DFT results

When InPd₂Y₂ [P4/mbm] (r2SCAN structure) is calculated with LAK, the ballistic-limit conductance per cross-sectional area, current crossing the (001) plane is 0.398 ×10¹⁵ S/m², the ballistic-limit conductance per cross-sectional area, current crossing the (100) plane is 0.301 ×10¹⁵ S/m², the ballistic-limit conductance per cross-sectional area, current crossing the (110) plane is 0.300 ×10¹⁵ S/m², the ballistic-limit conductance per cross-sectional area, current crossing the (101) plane is 0.403 ×10¹⁵ S/m² and the ballistic-limit conductance per cross-sectional area, current crossing the (111) plane is 0.400 ×10¹⁵ S/m². We ran r2SCAN+SOC on Ni₄LuB [P6/mmm] (r2SCAN structure) and found that its ballistic-limit conductance per cross-sectional area, current crossing the (0001) plane is 0.656 ×10¹⁵ S/m², its ballistic-limit conductance per cross-sectional area, current crossing the (101̄0) plane is 0.358 ×10¹⁵ S/m², its ballistic-limit conductance per cross-sectional area, current crossing the (112̄0) plane is 0.361 ×10¹⁵ S/m² and its ballistic-limit conductance per cross-sectional area, current crossing the (101̄1) plane is 0.503 ×10¹⁵ S/m². When C14 Mg₂Sr [P6₃/mmc] (r2SCAN structure) is calculated with r²SCAN, the ballistic-limit conductance per cross-sectional area, current crossing the (0001) plane is 0.327 ×10¹⁵ S/m², the ballistic-limit conductance per cross-sectional area, current crossing the (101̄0) plane is 0.360 ×10¹⁵ S/m², the ballistic-limit conductance per cross-sectional area, current crossing the (112̄0) plane is 0.375 ×10¹⁵ S/m² and the ballistic-limit conductance per cross-sectional area, current crossing the (101̄1) plane is 0.372 ×10¹⁵ S/m². We ran LAK on Mo₂TaB₂ [P4/mbm] (r2SCAN structure) and found that its ballistic-limit conductance per cross-sectional area, current crossing the (001) plane is 0.695 ×10¹⁵ S/m², its ballistic-limit conductance per cross-sectional area, current crossing the (100) plane is 0.723 ×10¹⁵ S/m², its ballistic-limit conductance per cross-sectional area, current crossing the (110) plane is 0.691 ×10¹⁵ S/m², its ballistic-limit conductance per cross-sectional area, current crossing the (101) plane is 0.713 ×10¹⁵ S/m² and its ballistic-limit conductance per cross-sectional area, current crossing the (111) plane is 0.721 ×10¹⁵ S/m². We ran GGA-PBEsol on La2Te5 [Cmcm] (r2SCAN structure, axes a < c < b) (remark: without dispersion, so weakly bound layers or chains may lie too far apart) and found that its ballistic-limit conductance per cross-sectional area, current crossing the (001) plane is 0.419 ×10¹⁵ S/m², its ballistic-limit conductance per cross-sectional area, current crossing the (100) plane is 0.419 ×10¹⁵ S/m², its ballistic-limit conductance per cross-sectional area, current crossing the (010) plane is 0.00494 ×10¹⁵ S/m², its ballistic-limit conductance per cross-sectional area, current crossing the (110) plane is 0.417 ×10¹⁵ S/m², its ballistic-limit conductance per cross-sectional area, current crossing the (101) plane is 0.348 ×10¹⁵ S/m² and its ballistic-limit conductance per cross-sectional area, current crossing the (011) plane is 0.417 ×10¹⁵ S/m². When B2 MgAg [Pm-3m] is calculated with HSE (remark: not checked against measurements), the ballistic-limit conductance per cross-sectional area, current crossing the (001) plane is 0.797 ×10¹⁵ S/m², the ballistic-limit conductance per cross-sectional area, current crossing the (110) plane is 0.803 ×10¹⁵ S/m², the ballistic-limit conductance per cross-sectional area, current crossing the (111) plane is 0.855 ×10¹⁵ S/m² and the ballistic conductance per area, mean over all planes is 0.817 ×10¹⁵ S/m². When Cd₇Sc [Cmcm] (r2SCAN structure, axes a < c < b) is calculated with LAK, the ballistic-limit conductance per cross-sectional area, current crossing the (111) plane is 0.420 ×10¹⁵ S/m². When Ta₃PbS₆ [P6₃/mcm] (r2SCAN structure) is calculated with HSE, the ballistic-limit conductance per cross-sectional area, current crossing the (0001) plane is 0.0532 ×10¹⁵ S/m², the ballistic-limit conductance per cross-sectional area, current crossing the (101̄0) plane is 0.241 ×10¹⁵ S/m², the ballistic-limit conductance per cross-sectional area, current crossing the (112̄0) plane is 0.243 ×10¹⁵ S/m² and the ballistic-limit conductance per cross-sectional area, current crossing the (101̄1) plane is 0.229 ×10¹⁵ S/m². When B2 AlSc [Pm3̄m] is calculated with r²SCAN (remark: not checked against measurements), the ballistic-limit conductance per cross-sectional area, current crossing the (001) plane is 0.377 ×10¹⁵ S/m², the ballistic-limit conductance per cross-sectional area, current crossing the (110) plane is 0.385 ×10¹⁵ S/m², the ballistic-limit conductance per cross-sectional area, current crossing the (111) plane is 0.378 ×10¹⁵ S/m² and the ballistic conductance per area, mean over all planes is 0.381 ×10¹⁵ S/m². When LaPdTl [P-62m] (r2SCAN structure) is calculated with GGA-PBEsol, the ballistic-limit conductance per cross-sectional area, current crossing the (0001) plane is 0.473 ×10¹⁵ S/m², the ballistic-limit conductance per cross-sectional area, current crossing the (101̄0) plane is 0.315 ×10¹⁵ S/m², the ballistic-limit conductance per cross-sectional area, current crossing the (112̄0) plane is 0.310 ×10¹⁵ S/m² and the ballistic-limit conductance per cross-sectional area, current crossing the (101̄1) plane is 0.464 ×10¹⁵ S/m². When Y3Au2 [P4/mbm] (r2SCAN structure) is calculated with GGA-PBEsol, the ballistic-limit conductance per cross-sectional area, current crossing the (001) plane is 0.376 ×10¹⁵ S/m², the ballistic-limit conductance per cross-sectional area, current crossing the (100) plane is 0.315 ×10¹⁵ S/m², the ballistic-limit conductance per cross-sectional area, current crossing the (110) plane is 0.300 ×10¹⁵ S/m², the ballistic-limit conductance per cross-sectional area, current crossing the (101) plane is 0.374 ×10¹⁵ S/m² and the ballistic-limit conductance per cross-sectional area, current crossing the (111) plane is 0.368 ×10¹⁵ S/m². When YCuP2 [P4/nmm] (r2SCAN structure) is calculated with GGA-PBEsol, the ballistic-limit conductance per cross-sectional area, current crossing the (001) plane is 0.103 ×10¹⁵ S/m², the ballistic-limit conductance per cross-sectional area, current crossing the (100) plane is 0.530 ×10¹⁵ S/m², the ballistic-limit conductance per cross-sectional area, current crossing the (110) plane is 0.459 ×10¹⁵ S/m², the ballistic-limit conductance per cross-sectional area, current crossing the (101) plane is 0.496 ×10¹⁵ S/m² and the ballistic-limit conductance per cross-sectional area, current crossing the (111) plane is 0.444 ×10¹⁵ S/m². We ran HSE on L10 CdPt (remark: not checked against measurements) and found that its ballistic-limit conductance per cross-sectional area, current crossing the (001) plane is 0.774 ×10¹⁵ S/m², its ballistic-limit conductance per cross-sectional area, current crossing the (100) plane is 0.613 ×10¹⁵ S/m², its ballistic-limit conductance per cross-sectional area, current crossing the (110) plane is 0.548 ×10¹⁵ S/m², its ballistic-limit conductance per cross-sectional area, current crossing the (101) plane is 0.638 ×10¹⁵ S/m², its ballistic-limit conductance per cross-sectional area, current crossing the (111) plane is 0.602 ×10¹⁵ S/m² and its ballistic conductance per area, mean over all planes is 0.633 ×10¹⁵ S/m². We ran HSE on CsTe₂O₆ [Fd3̄m] (r2SCAN structure) (remark: its Fermi surface is small, so slight doping could change this greatly) and found that its ballistic-limit conductance per cross-sectional area, current crossing the (001) plane is 0.0417 ×10¹⁵ S/m², its ballistic-limit conductance per cross-sectional area, current crossing the (110) plane is 0.0460 ×10¹⁵ S/m² and its ballistic-limit conductance per cross-sectional area, current crossing the (111) plane is 0.0479 ×10¹⁵ S/m². We ran HSE on Be₁₂Pd [I4/mmm] (r2SCAN structure) and found that its ballistic-limit conductance per cross-sectional area, current crossing the (001) plane is 0.395 ×10¹⁵ S/m², its ballistic-limit conductance per cross-sectional area, current crossing the (100) plane is 0.307 ×10¹⁵ S/m², its ballistic-limit conductance per cross-sectional area, current crossing the (110) plane is 0.285 ×10¹⁵ S/m², its ballistic-limit conductance per cross-sectional area, current crossing the (101) plane is 0.383 ×10¹⁵ S/m² and its ballistic-limit conductance per cross-sectional area, current crossing the (111) plane is 0.373 ×10¹⁵ S/m². When Sn₆Nb₆Y [P6/mmm] (r2SCAN structure) is calculated with r2SCAN+SOC, the ballistic-limit conductance per cross-sectional area, current crossing the (0001) plane is 0.119 ×10¹⁵ S/m², the ballistic-limit conductance per cross-sectional area, current crossing the (101̄0) plane is 0.154 ×10¹⁵ S/m², the ballistic-limit conductance per cross-sectional area, current crossing the (112̄0) plane is 0.158 ×10¹⁵ S/m² and the ballistic-limit conductance per cross-sectional area, current crossing the (101̄1) plane is 0.149 ×10¹⁵ S/m². When Heusler ZnNi₂Ge (r2SCAN structure) is calculated with r²SCAN, the ballistic-limit conductance per cross-sectional area, current crossing the (001) plane is 1.06 ×10¹⁵ S/m², the ballistic-limit conductance per cross-sectional area, current crossing the (110) plane is 1.04 ×10¹⁵ S/m² and the ballistic-limit conductance per cross-sectional area, current crossing the (111) plane is 1.05 ×10¹⁵ S/m². We ran GGA-PBEsol on CrB-type ScSi [Cmcm] (r2SCAN structure, axes c < a < b) and found that its ballistic-limit conductance per cross-sectional area, current crossing the (001) plane is 0.825 ×10¹⁵ S/m², its ballistic-limit conductance per cross-sectional area, current crossing the (100) plane is 0.260 ×10¹⁵ S/m², its ballistic-limit conductance per cross-sectional area, current crossing the (010) plane is 0.327 ×10¹⁵ S/m², its ballistic-limit conductance per cross-sectional area, current crossing the (110) plane is 0.278 ×10¹⁵ S/m², its ballistic-limit conductance per cross-sectional area, current crossing the (101) plane is 0.635 ×10¹⁵ S/m² and its ballistic-limit conductance per cross-sectional area, current crossing the (011) plane is 0.778 ×10¹⁵ S/m². We ran r2SCAN+SOC on SrSnP [P4/nmm] (r2SCAN structure) (remark: without dispersion, so weakly bound layers or chains may lie too far apart) and found that its ballistic-limit conductance per cross-sectional area, current crossing the (001) plane is 0.144 ×10¹⁵ S/m², its ballistic-limit conductance per cross-sectional area, current crossing the (100) plane is 0.335 ×10¹⁵ S/m², its ballistic-limit conductance per cross-sectional area, current crossing the (110) plane is 0.313 ×10¹⁵ S/m², its ballistic-limit conductance per cross-sectional area, current crossing the (101) plane is 0.308 ×10¹⁵ S/m² and its ballistic-limit conductance per cross-sectional area, current crossing the (111) plane is 0.302 ×10¹⁵ S/m². When TlMg₂Li [Fm3̄m] (r2SCAN structure) is calculated with GGA-PBEsol (remark: the lattice has imaginary phonons at 295 K in one or more functionals), the ballistic-limit conductance per cross-sectional area, current crossing the (001) plane is 0.391 ×10¹⁵ S/m², the ballistic-limit conductance per cross-sectional area, current crossing the (110) plane is 0.389 ×10¹⁵ S/m² and the ballistic-limit conductance per cross-sectional area, current crossing the (111) plane is 0.385 ×10¹⁵ S/m². When Nb₇B₆C₃ [Cmmm] (r2SCAN structure, axes a < c < b) is calculated with HSE, the ballistic-limit conductance per cross-sectional area, current crossing the (111) plane is 0.329 ×10¹⁵ S/m². When Mo₅SiB₂ (T2) (r2SCAN structure) is calculated with LAK, the ballistic-limit conductance per cross-sectional area, current crossing the (001) plane is 0.784 ×10¹⁵ S/m², the ballistic-limit conductance per cross-sectional area, current crossing the (100) plane is 0.667 ×10¹⁵ S/m², the ballistic-limit conductance per cross-sectional area, current crossing the (110) plane is 0.675 ×10¹⁵ S/m², the ballistic-limit conductance per cross-sectional area, current crossing the (101) plane is 0.728 ×10¹⁵ S/m² and the ballistic-limit conductance per cross-sectional area, current crossing the (111) plane is 0.712 ×10¹⁵ S/m². We ran r2SCAN+SOC on NiAs-type SnCu (remark: not checked against measurements) and found that its ballistic-limit conductance per cross-sectional area, current crossing the (0001) plane is 0.801 ×10¹⁵ S/m², its ballistic-limit conductance per cross-sectional area, current crossing the (101̄0) plane is 0.836 ×10¹⁵ S/m², its ballistic-limit conductance per cross-sectional area, current crossing the (112̄0) plane is 0.838 ×10¹⁵ S/m², its ballistic-limit conductance per cross-sectional area, current crossing the (101̄1) plane is 0.810 ×10¹⁵ S/m² and its ballistic conductance per area, mean over all planes is 0.810 ×10¹⁵ S/m². We ran RPBE on Al6Re [Cmcm] (remark: not checked against measurements) and found that its ballistic-limit conductance per cross-sectional area, current crossing the (001) plane is 0.309 ×10¹⁵ S/m², its ballistic-limit conductance per cross-sectional area, current crossing the (100) plane is 0.175 ×10¹⁵ S/m², its ballistic-limit conductance per cross-sectional area, current crossing the (010) plane is 0.279 ×10¹⁵ S/m², its ballistic-limit conductance per cross-sectional area, current crossing the (110) plane is 0.233 ×10¹⁵ S/m², its ballistic-limit conductance per cross-sectional area, current crossing the (101) plane is 0.233 ×10¹⁵ S/m² and its ballistic-limit conductance per cross-sectional area, current crossing the (011) plane is 0.275 ×10¹⁵ S/m².